| formula | space group | method | remark | result |
|---|---|---|---|---|
| CaRhSn$_{3}$ | #107 | DFT-r2SCAN | - | mass density 6.645 g/cm3; mean nearest-neighbour (NN) spacing 2.740 Å; unit cell dimension a 4.752 Å; c-axis lattice parameter 11.05 Å; mean radius of the first coordination shell around the tin site 2.800 Å |
| KLa$_{2}$RuO$_{6}$ | #12 | DFT-HSE06 | not the ground state | mass density 5.641 g/cm3; mean nearest-neighbour (NN) spacing 2.085 Å; unit cell dimension a 10.20 Å; cell length b 5.778 Å; c-axis lattice parameter 5.869 Å; conventional unit cell angle β 118.9 deg |